First-principles data

| Crystal | Symmetry | Case | Functional | Result |
|---|---|---|---|---|
| Rb5LiO2Te | P4/mmm | nitrogen at the tellurium position (N_Te) | HSE | (+1/0) level relative to the valence band maximum 1.21 eV; (+1/0) level's depth below the conduction band minimum 0.75 eV |
| silicon disulfide | P21/c | phosphorus at the silicon position (P_Si) | r²SCAN+rVV10 with HSE06 band edges | (+1/0) level relative to the valence band maximum 2.42 eV; (+1/0) level's depth below the conduction band minimum 1.66 eV; (0/−1) level relative to the valence band maximum 2.60 eV; (0/−1) level's depth below the conduction band minimum 1.48 eV |